crystal & symmetry & theory & result \\
\hline
Al3PtNb2 & Cmmm & DFT-LDA & D(E) averaged from about 0.2 eV below to about 0.2 eV above E_F 0.313 states/eV per atom \\
AlGa3BAs5 & Imm2 & HSE03 & calculated bandgap 1.11 eV \\